At the r2SCAN+rVV10 level, cubic OsTeS [P2$_{1}$3, No. 198] shows a shear elastic modulus of 114 GPa and a Young's modulus (Y) of 278 GPa.
According to HSE06 hybrid DFT, AgMg6ScS8 [Fm-3m] has a theoretical energy gap of 3.11 eV.
At the r2SCAN meta-GGA level, the (001) surface of Sr26Zn12HfO40 [Cm] (remark: may be polar) shows a surface formation energy of 0.93 J/m2.
According to r2SCAN meta-GGA, Ir$_{2}$Nd$_{2}$O$_{7}$ pyrochlore (remark: 4f moments left out) has a net magnetic moment per magnetic atom with unconstrained spin directions of 1.00 μ_B and a net magnetization after relaxing the spin orientations of 0.17 T.
At the r2SCANh level, orthorhombic Al$_{2}$LaN$_{3}$ [Cmc2$_{1}$, No. 36] shows a formation energy of -1.59 eV/atom.
According to r2SCAN+rVV10, tetragonal ordered Na$_{0.5}$Li$_{0.5}$Mg$_{2}$Al$_{5}$Te$_{10}$ [I-4, No. 82] has a magnetization M of 0.00 μB per atom.
According to r2SCAN meta-GGA, the trigonal AgLuS$_{2}$ (10-11) surface [P3m1, No. 156] has a surface formation energy of 0.52 J/m2.
According to r2SCANh, YInTe2 [R-3m] has a magnetization M of 0.00 μB per atom.